Crystal & Space group & System & Method & Remark & Surface energy [J/m²] & expt. \\
\hline
Ti2W3 & C2/m & (100) surface, 6.4 Å film & EAM (force field) & - & 2.71 & - \\
V$_2$Hf$_2$CN$_3$ & C2/m & (010) face, 7.7 Å thick & DFT (PBEsol) & - & 2.84 & - \\
CuAl & P$\bar{6}$m2 & (11$\bar{2}$0) face, 5.6 Å thick & DFT-LDA & - & 1.62 & - \\
hexagonal sodium antimonide & - & (10$\bar{1}$0) face, 9.2 Å thick & RPBE & doubtful: it includes the strain energy of another functional's geometry & 0.63 & - \\
ordered Ga$_{0.5}$Al$_{0.5}$P & R3m & (11$\bar{2}$0) face, 3.9 Å thick & DFT (PBE) & doubtful: it includes the strain energy of another functional's geometry & 0.69 & - \\
A-type yttrium oxide & P$\bar{3}$m1 & (0001) face, 11.6 Å thick & DFT-LDA & doubtful: it includes the strain energy of another functional's geometry & 1.12 & Y2O3 (cubic, Ia-3): mean surface energy = 1.66 J/m² (surface enthalpy) \\
GaAuLi$_2$ & F$\bar{4}$3m & (110) face, 8.7 Å thick & r2SCAN meta-GGA & - & 0.87 & - \\
Fe3Ni2 & R-3m & (0001) surface, 4.1 Å film & MACE-MPA-0 (machine-learned potential) & - & 2.20 & - \\
Fe$_2$BaPAs & I4mm & (100) face, 3.8 Å thick & revPBE & doubtful: it includes the strain energy of another functional's geometry & 1.20 & - \\
Ca$_2$SbCl & P3m1 & (11$\bar{2}$0) face, 6.9 Å thick & PET-OMAD-S (machine-learned potential) & - & 0.51 & - \\
damiaoite (In$_2$Pt) & - & (111) face, 14.9 Å thick & WC & doubtful: it includes the strain energy of another functional's geometry & 0.87 & - \\
TaVC$_2$ & R$\bar{3}$m & (10$\bar{1}$0) face, 3.6 Å thick & DFT (PBE) & - & 2.69 & - \\